Computed values

tausonite (SrTiO3), iridium incorporated on the titanium sublattice, with the pure elements as reservoirs by r²SCAN with HSE06 band edges (remark: not checked against measurements) → formation energy with Fermi level in mid gap 7.86 eV, most stable charge with Fermi level in mid gap 1 e
luzonite-type Ga0.75Al0.25As, barium incorporated on the aluminum sublattice, an ordered alloy, with the pure elements as reservoirs by hybrid DFT (HSE06) (remark: not checked against measurements) → formation energy with Fermi level in mid gap 2.16 eV, most stable charge with Fermi level in mid gap -1 e, formation energy with Fermi level at valence band top (charge +1) 2.03 eV, formation energy with Fermi level at valence band top (charge 0) 2.32 eV, formation energy with Fermi level at valence band top (charge -1) 2.99 eV
ordered Hf0.5Zr0.5O2 (#2), strontium incorporated on the hafnium sublattice, an ordered alloy, with the pure elements as reservoirs by rev-vdW-DF2 with HSE06 band edges (remark: not checked against measurements) → formation energy with Fermi level in mid gap 4.38 eV, most stable charge with Fermi level in mid gap -2 e
ordered In0.5Al0.5P (#115), interstitial silver, with the pure elements as reservoirs by rev-vdW-DF2 with HSE06 band edges (remark: a lower state may be missing; not checked against measurements) → formation energy with Fermi level in mid gap 1.75 eV, most stable charge with Fermi level in mid gap 1 e
ordered AlSb0.125As0.875 (#216), interstitial manganese, an ordered alloy, with the pure elements as reservoirs by hybrid DFT (HSE06) (remark: a lower state may be missing; a hybrid suits this metal reservoir poorly; not checked against measurements) → formation energy with Fermi level in mid gap 0.84 eV, most stable charge with Fermi level in mid gap 2 e, formation energy with Fermi level at valence band top (charge +2) -0.82 eV, formation energy with Fermi level at valence band top (charge +1) 0.37 eV
ordered Mg0.5Zn0.5Se (#115), gallium incorporated on the zinc sublattice, an ordered alloy, with the pure elements as reservoirs by hybrid DFT (HSE06) (remark: a lower state may be missing; not checked against measurements) → formation energy with Fermi level in mid gap 0.32 eV, most stable charge with Fermi level in mid gap 1 e, formation energy with Fermi level at valence band top (charge +1) -1.16 eV
tetragonal MgF2, bismuth incorporated on the magnesium sublattice, with the pure elements as reservoirs by r²SCAN with HSE06 band edges (remark: not checked against measurements) → formation energy with Fermi level in mid gap 5.90 eV, most stable charge with Fermi level in mid gap 1 e
ordered In0.125Al0.875N (#8), interstitial potassium, an ordered alloy, with the pure elements as reservoirs by rev-vdW-DF2 with HSE06 band edges (remark: a lower state may be missing; not checked against measurements) → formation energy with Fermi level in mid gap 7.37 eV, most stable charge with Fermi level in mid gap 1 e
alpha-As2Te3, bismuth incorporated on the arsenic sublattice, on the 4i site with 3 Te neighbours at a mean 2.67 Å, with the pure elements as reservoirs by rev-vdW-DF2 with HSE06 band edges (remark: not checked against measurements) → formation energy with Fermi level in mid gap -0.38 eV, most stable charge with Fermi level in mid gap 0.00 e
galena (PbS), magnesium incorporated on the lead sublattice, with the pure elements as reservoirs by r²SCAN+rVV10 with HSE06 band edges (remark: not checked against measurements) → formation energy with Fermi level in mid gap -1.53 eV, most stable charge with Fermi level in mid gap 0.00 e
stibnite Sb2S3, boron incorporated on the antimony sublattice, on the 4c site with 6 S neighbours at a mean 2.84 Å, with the pure elements as reservoirs by rev-vdW-DF2 with HSE06 band edges (remark: not checked against measurements) → formation energy with Fermi level in mid gap 0.52 eV, most stable charge with Fermi level in mid gap 0.00 e
ordered Mg0.5Zn0.5O (#26), indium incorporated on the magnesium sublattice, an ordered alloy, with the pure elements as reservoirs by r²SCAN with HSE06 band edges (remark: not checked against measurements) → formation energy with Fermi level in mid gap 2.04 eV, most stable charge with Fermi level in mid gap 1 e
macedonite (PbTiO3), manganese incorporated on the titanium sublattice, with the pure elements as reservoirs by rev-vdW-DF2 with HSE06 band edges (remark: not checked against measurements) → formation energy with Fermi level in mid gap 4.57 eV, most stable charge with Fermi level in mid gap 0.00 e
zircon-type HfSiO4, copper incorporated on the silicon sublattice, with the pure elements as reservoirs by r²SCAN with HSE06 band edges (remark: not checked against measurements) → formation energy with Fermi level in mid gap 8.08 eV, most stable charge with Fermi level in mid gap -2 e
ordered Ga0.875Al0.125As (#216), molybdenum incorporated on the gallium sublattice, an ordered alloy, on the 4a site with 4 As neighbours at a mean 2.46 Å, with the pure elements as reservoirs by rev-vdW-DF2 with HSE06 band edges (remark: not checked against measurements) → formation energy with Fermi level in mid gap 2.84 eV, most stable charge with Fermi level in mid gap 1 e